At the r²SCAN level, a Zn atom (bonded to 4 O; 3.32 Å from the defect) at an O vacancy holding one H (charge +1; as H on metal; the missing O was bonded to 2 Ga and 2 Zn; nearest metals Ga at 1.8 Å, Ga at 1.9 Å, Zn at 2.6 Å, Zn at 3.3 Å and Zn at 3.6 Å) in amorphous InGaZnO4 of low density (5.24 g/cm³) (remark: not checked against measurements; a learned potential made the glass; without the cell's charged background, about 0.2 eV higher per unit of positive charge; with the core hole its sign may differ) shows an initial-state Zn 1s core-level binding energy shift relative to the Zn average in the defect-free film of 0.27 eV and a ΔEB(Zn 1s, initial state) with respect to the same site in the defect-free cell of 0.23 eV. According to r²SCAN, a Zn atom (bonded to 3 O; to 4 O without the defect; 2.56 Å from the defect) at an O vacancy holding one H (charge +1; as H on metal; the missing O was bonded to 1 Ga and 3 Zn; nearest metals Ga at 1.7 Å, Zn at 1.9 Å, Zn at 2.5 Å, Zn at 2.6 Å and Zn at 3.2 Å) in amorphous indium gallium zinc oxide with an atomic ratio of In:Ga:Zn = 1:1:4 (remark: not checked against measurements; a learned potential made the glass; includes a lasting rearrangement of the glass; without the cell's charged background, about 0.2 eV higher per unit of positive charge; with the core hole its sign may differ) has an initial-state Zn 1s core-level binding energy shift relative to the Zn average in the defect-free film of 0.84 eV and a ΔEB(Zn 1s, initial state) with respect to the same site in the defect-free cell of 0.92 eV. At the r²SCAN level, a Zn atom (bonded to 4 O; 3.71 Å from the defect) at interstitial H (charge -1; as a hydroxyl; nearest metals Zn at 2.2 Å, Zn at 2.4 Å, Zn at 2.4 Å, Zn at 2.4 Å and Zn at 2.4 Å) in amorphous InZnO_x (In/Zn = 1/3) (remark: not checked against measurements; a learned potential made the glass; it may ionize in a larger cell; metals trap two of the electrons, and in HSE06 such forms are almost never as stable as charge +1; without the cell's charged background, about 0.2 eV higher per unit of positive charge; with the core hole its sign may differ) shows an initial-state Zn 1s core-level binding energy shift relative to the Zn average in the defect-free film of 0.09 eV and a ΔEB(Zn 1s, initial state) with respect to the same site in the defect-free cell of 0.16 eV. According to r²SCAN, a Zn atom (bonded to 4 O; 3.67 Å from the defect) at an O vacancy holding one H (charge +1; as H on metal; the missing O was bonded to 3 In; nearest metals In at 2.1 Å, In at 2.2 Å, In at 2.6 Å, Zn at 3.3 Å and Zn at 3.5 Å) in amorphous indium gallium zinc oxide with an atomic ratio of In:Ga:Zn = 3:1:2 (remark: not checked against measurements; a learned potential made the glass; without the cell's charged background, about 0.2 eV higher per unit of positive charge; with the core hole its sign may differ) has an initial-state Zn 1s core-level binding energy shift relative to the Zn average in the defect-free film of -0.45 eV and a ΔEB(Zn 1s, initial state) with respect to the same site in the defect-free cell of -0.10 eV. According to r²SCAN, a Zn atom (bonded to 4 O; 3.72 Å from the defect) at interstitial H (charge -1; as a hydroxyl; nearest metals In at 2.6 Å, In at 2.7 Å, In at 2.7 Å, Zn at 2.9 Å and Zn at 3.1 Å) in amorphous InZnO_x (In/Zn = 1/1) (remark: not checked against measurements; a learned potential made the glass; metals trap two of the electrons, and in HSE06 such forms are almost never as stable as charge +1; includes a lasting rearrangement of the glass; without the cell's charged background, about 0.2 eV higher per unit of positive charge; with the core hole its sign may differ) has an initial-state Zn 1s core-level binding energy shift relative to the Zn average in the defect-free film of 0.12 eV and a ΔEB(Zn 1s, initial state) with respect to the same site in the defect-free cell of 0.41 eV. At the r²SCAN level, a Zn atom (bonded to 5 O; 3.86 Å from the defect) at an O vacancy (charge 0; the missing O was bonded to 3 In and 1 Ga; nearest metals In at 1.7 Å, Ga at 1.7 Å, In at 2.6 Å, In at 2.8 Å and In at 3.5 Å) in amorphous indium gallium zinc oxide with an atomic ratio of In:Ga:Zn = 3:1:1 (remark: not checked against measurements; a learned potential made the glass; with the core hole its sign may differ) shows an initial-state Zn 1s core-level binding energy shift relative to the Zn average in the defect-free film of 0.08 eV and a ΔEB(Zn 1s, initial state) with respect to the same site in the defect-free cell of -0.06 eV. According to r²SCAN, a Zn atom (bonded to 5 O; 2.45 Å from the defect) at interstitial H (charge +1; as a hydroxyl; nearest metals Zn at 2.5 Å, Zn at 2.5 Å, Zn at 2.5 Å, In at 2.6 Å and Zn at 3.1 Å) in amorphous indium gallium zinc oxide with an atomic ratio of In:Ga:Zn = 1:3:6 (remark: not checked against measurements; a learned potential made the glass; without the cell's charged background, about 0.2 eV higher per unit of positive charge; with the core hole its sign may differ) has an initial-state Zn 1s core-level binding energy shift relative to the Zn average in the defect-free film of -0.05 eV and a ΔEB(Zn 1s, initial state) with respect to the same site in the defect-free cell of 0.03 eV.